Within HSE06, a (11-20)-oriented surface of YScAlN3 (space group P3m1) (slab thickness = 4.8 Å) is found to have an electron affinity of 2.40 eV.

Within AM05, the (10-10) surface of L11 NiCu (space group R-3m) (3.6 Å film) is found to have a calculated band gap of 0.00 eV.